At the rev-vdW-DF2 on r²SCAN+rVV10 geometries level, unsupported defect-free hexagonal BL SiO2 carrying a single neon atom (remark: r2SCAN+rVV10 missed its lab check on the few such cases measured) shows a physisorption energy (negative if bound) of -0.042 eV and an energy change from the free gas to the well inside the opening of -0.070 eV.
At the r²SCAN+rVV10 level, AlMe2Cl adsorbate on pristine TiN(100) (undissociated, 0.86 molecules/nm²) (remark: this method missed its lab check) shows an adsorption energy relative to half a free dimethylaluminum chloride molecule, [AlMe2Cl]2 of -1.68 eV.